Bi$_{3}$NbO$_{7}$ (P-1)
functional: HSE06 hybrid DFT
ε$_{∞}$: 5.54
lowest optical phonon frequency at Γ: -97 1/cm
ω$_{max}$(Γ) with LO–TO splitting: 825 1/cm

Rh$_{2}$WO$_{6}$ (P4$_{2}$/mnm)
functional: r2SCAN+U
ε$_{∞}$: 10.46
minimum optical vibrational frequency: 94 1/cm
ω$_{max}$(Γ) with LO–TO splitting: 829 1/cm
maximum principal refractive index n$_{max}$: 3.36
largest principal Born effective charge of W: 9.80 e